Formula	Case	Functional	Remark	Minimum in-plane principal strain applied to the electrode to match the film (positive for tension) [%]	First principal strain ε1 of the electrode lattice-matched to the film (tension positive) [%]
monoclinic-phase (P21/c) HfO2 (001) capacitor with shorted Ta-terminated TaN(111) top and bottom electrodes	8 cation planes thick, clamped to the polar phase's lattice, twofold axis a along the polar phase's long axis, rock-salt TaN strained to fit the film, abrupt single-domain model	r2SCAN+rVV10	not checked against measurements	-3.1	-2.8